Formula	Symmetry	System	Method	Remark	Result
niobium diboride (NbB₂)	P6/mmm	indium substituting for niobium	optB86b-vdW on r2SCAN geometries	not checked against measurements	solution energy (against bulk In and bulk Nb) 5.44 eV
bare θ-TaN(0001), ending in Ta	-	ordered monolayer of the carboxylic acid C13H26O2 (R-COOH → RCOO* + ½ H2, R = dodecyl), coverage 5.38 molecules nm⁻², 2 per surface cell	BEEF-vdW on rev-vdW-DF2 geometries	this kind of calculation missed its lab check; such changes were mostly too negative; a carboxylate has bent over, and binds through its carbon too	change in work function on coating -1.59 eV
RuHCl(CO)₃ + SiH₄ → RuH₂(CO)₃ + SiH₃Cl (gas-phase ligand exchange)	-	-	ωB97X-D3(BJ)	-	Ru-Cl distance (reacting bond in the first reactant) 2.33 Å; Ru-Cl Mayer bond order (reacting bond in the first reactant) 0.82; Hirshfeld charge on the Ru in the first reactant 0.27 e; Si-H distance (reacting bond in the second reactant) 1.48 Å; Si-H Mayer bond order (reacting bond in the second reactant) 0.96; Hirshfeld charge on the Si in the second reactant 0.29 e
Ir(111) (clean surface)	-	C atom (bonded to 3 H and C; one of 4 alike) of intact adsorbed Hf(NEtMe)4, θ = 0.63 nm⁻²	RPBE ΔSCF on r2SCAN+rVV10 geometries	not checked against measurements; the hole is probably overscreened in this small cell; a charge-transfer final state, so the main line may lie higher	core-level C 1s binding-energy shift (relative to C bonded to 3 H and C in gaseous Hf(NEtMe)4, after adding the adsorbate-free surface's work function) 0.44 eV
Co substituting for Al at the Σ5 (310)[001] symmetric tilt grain boundary in L12 Al₃Sc	-	0.95 at/nm² of solute	PBEsol + Landauer transport	the same calculation in r2SCAN missed its lab check on pure metals' clean boundaries; may not be converged	specific resistance added to the clean boundary's 0.060 fΩ m²; specific resistance 1.82 fΩ m²; mean electron reflection probability 51.4 %; Landauer conductance per area 0.2825 ×10¹⁵ S/m²
a single Co adatom on Rh(111) under 1.5% of biaxial compression	-	-	DFT-PBEsol	not checked against measurements	hopping diffusion barrier in the easiest direction 0.171 eV
HCHO* → CH₂* + O* on Mo(110) precovered with 2.9 (CH₃)₃CN/nm²	-	slab area 1.75 × 10⁻¹⁴ cm² per cell	harmonic transition-state theory on RPBE//rev-vdW-DF2	-	log10 of the forward rate constant in s⁻¹ (200 °C) 8.4; log10 of the forward rate constant in s⁻¹ (300 °C) 9.3; log10 of the forward rate constant in s⁻¹ (400 °C) 9.9; log10 of the backward rate constant in s⁻¹ (300 °C, per site at unit coverages) -6.1
wurtzite Al0.67Sc0.33N with Y on 16.7% of the cation sites	-	(0001) film at -1% biaxial strain, one quasi-random Al24Sc16Y8N48 cell, uniform polarization reversal through the layered hexagonal structure	DFT (LDA)	not checked against measurements	switching barrier 167.8 meV per formula unit; energy of the reversed state relative to the start, with the dopants left in place -0.2 meV per formula unit
a single Ru adatom at a B step (with a triangular microfacet), with Ta in every third site of its edge, of Ru(0001)	-	-	RPBE	the added element's arrangement is assumed	energy at the step's foot relative to the terrace -0.543 eV
β-ZrF₄(100) slab with one ZrF₄ unit added	-	reaction Zr* + 4 F* + 2 Hdmae(g) → ZrF2(dmae)2(g) + 2 HF(g) (dmae = 2-dimethylaminoethoxide) at the added Zr atom (originally bonded to 6 F), periodic surface cell, 1.54 nm² in area	rev-vdW-DF2//r2SCAN+rVV10	r2SCAN+rVV10 missed its lab check on which materials etch	overall reaction energy per atom removed 1.20 eV
β-silicon nitride	-	palladium substituting for silicon, charge -3, spin 1/2, about C1 symmetry, nucleus: Si with 4 N at 1.65 to 1.77 Å, 3.22 Å from the atom with the most spin	DFT-HSE06	the isotropic part lacks core polarization	principal ²⁹Si hyperfine value (smallest in size) 5.37 MHz; principal ²⁹Si hyperfine value (middle in size) 8.03 MHz; principal ²⁹Si hyperfine value (largest in size) 9.11 MHz
α-quartz silicon dioxide	-	carbon-lithium pair (C(O)–Liᵢ), charge 0, spin 1/2, about C1 symmetry, nucleus: Li with 4 O at 1.74 to 2.16 Å, part of the defect, 4.69 Å from the atom with the most spin	DFT-HSE06	-	isotropic ⁷Li hyperfine coupling a -0.06 MHz; axial ⁷Li hyperfine coupling b (A∥ = a + 2b) 0.27 MHz; quadrupole coupling eQVzz/h of ⁷Li 0.29 MHz; field-gradient asymmetry η 0.58; net spin on the atom (in its Voronoi cell) 0.000 electrons
initial complex formed between Sc(NH₂)Cl₂ and NH₃ in the gas phase before protolytic cleavage to Sc(NH₂)₂Cl and HCl	-	multiplicity = 1	ωB97X-D3(BJ)	-	entropy at 298 K and 1 bar relative to the separated reactants -128.1 J/(mol K); total Hirshfeld charge on the first reactant's atoms -0.29 e
germanium at a Σ = 17 (410)[001] symmetrical tilt boundary in an fcc copper bicrystal	-	one impurity atom per 0.79 nm²	DFT-r2SCAN	not checked against measurements	free-surface segregation energy from a substitutional site in bulk Cu (negative if bound) (solute left where the cleavage finds it) -0.87 eV
4H-SiC	P63mc	Ti on Si's site next to interstitial N, 4H polytype, charge +2, spin 1/2, on the quasi-cubic site of Si, about Cs symmetry, nucleus: Si with 4 C at 1.84 to 1.90 Å, 2.69 Å from the atom with the most spin, mean of 2 alike	PBEsol on HSE06 geometries	the isotropic part lacks core polarization	isotropic ²⁹Si hyperfine coupling a -61.7 MHz; axial ²⁹Si hyperfine coupling b (A∥ = a + 2b) -13.1 MHz
gallium(III) nitride (GaN)	-	iron-vacancy pair (Fe(Ga)–V(N)), most stable geometry for each charge state	DFT-HSE06	not checked against measurements	relaxation volume (charge -1, Fermi level at the valence band top) -4.6 Å³; relaxation volume (charge -1, Fermi level at the conduction band bottom) -10.7 Å³; slope of the formation energy with tensile biaxial strain in the (001) plane (charge -1, Fermi level at the valence band top) -5 meV/%; slope of the formation energy with tensile strain under uniaxial stress along [100] (charge -1, Fermi level at the valence band top) -2 meV/%
Si–Si bond breaking by F⁻ attack on Si(SiH₃)(OH)₂-SiH₃ in water (cluster model for Si)	-	microsolvated with 1 extra H2O, 1 mol·L⁻¹ etchant, associative (via adduct)	ωB97M-V/SMD//B3LYP-D4	this method missed its lab check; with so few waters the separated reactants lie too high, so the etchant seems too reactive	Gibbs energy of the reactant complex relative to the separated reactants (25 °C) -13.5 kJ/mol; Gibbs energy of the first transition state relative to the separated reactants (Si-F forms, 25 °C) 2.2 kJ/mol; Gibbs energy of the first intermediate relative to the separated reactants (adduct, 25 °C) -13.8 kJ/mol; Gibbs energy of the second transition state relative to the separated reactants (Si-Si breaks, 25 °C) -9.3 kJ/mol; Gibbs energy of the second intermediate relative to the separated reactants (with the bond broken and a new group on the center, 25 °C) -17.0 kJ/mol; Gibbs energy of the third transition state relative to the separated reactants (H transfer, 25 °C) -11.6 kJ/mol
gaseous Al(GeH3)Cl2	-	name: dichloro(germyl)aluminium	binary-encounter-Bethe (BEB) theory on G0W0 levels//ωB97X-D3(BJ)	not checked against measurements	total electron-impact ionization cross section at 100 eV 13.4 Å²; total electron-impact ionization cross section at 200 eV 9.97 Å²; total electron-impact ionization cross section at 500 eV 5.55 Å²; total electron-impact ionization cross section at 1000 eV 3.29 Å²
La on W's site in amorphous W2C	-	mean over sites	DFT-r2SCAN	a learned potential made the glass	Bader charge of La 1.22 e; Bader volume of La 17.7 Å³; magnetic moment of La 0 μB; distance from La to its nearest atom 2.51 Å
polar orthorhombic HfO₂ (space group 29) with cation-site Li at 6.25% and compensating O vacancies on 4.69% of the O sublattice	-	zero stress, one Hf₃₀Li₂O₆₁ SQS supercell, best unconstrained minimum-energy path found for switching 32 f.u.	HSE06 on r2SCAN+rVV10 geometries	not checked against measurements	switching barrier 11.1 meV per formula unit
the reaction Pt(CH3)2(CO)2(g) → Pt(s) + 3/2 C(s) + CO2(g) + 3/2 CH4(g)	-	-	RPBE//rev-vdW-DF2	this method missed its lab check, putting depositions too far uphill	electronic reaction energy -2.19 eV; reaction free energy with each gas at 1 bar (200 °C) -2.73 eV; reaction free energy with each gas at 1 bar (300 °C) -2.84 eV; reaction free energy with each gas at 1 bar (400 °C) -2.94 eV
transition state of the gas-phase ligand exchange Pt(CH3)2(cod) + SiH3N(CH3)2 → Pt(N(CH3)2)(CH3)(cod) + SiH3CH3	-	singlet path; cod: 1,5-cyclooctadiene	ωB97X-D3(BJ)	-	Si-C distance (forming bond) 2.12 Å; Si-C Mayer bond order (forming bond) 0.70
clean MgO(100) surface	-	C atom (bonded to 3 H and C; one of 2 alike) of intact adsorbed iPrOH, θ = 0.71 nm⁻²	r2SCAN on r2SCAN+rVV10 geometries	-	Bader charge of C (ground state) -0.01 e; Bader charge of C (with the core hole, counting its charge) -1.08 e; adsorbate's gain of Bader electrons with the core hole (which overstates the charge transfer) 0.08; range of the initial-state C 1s shifts over the like atoms (highest less lowest) 0.07 eV
amorphous In-Ga oxide (In:Ga = 1:2)	-	In atom (bonded to 5 O; 3.56 Å from the defect) at interstitial H (charge +1; as a hydroxyl; nearest metals Ga at 2.5 Å, Ga at 2.6 Å, Ga at 2.8 Å, Ga at 2.9 Å and In at 3.1 Å)	HSE06 on r2SCAN geometries	such values missed their lab check, which had only other elements; a learned potential made the glass; includes a lasting rearrangement of the glass	quadrupole coupling C_Q of ¹¹⁵In 225 MHz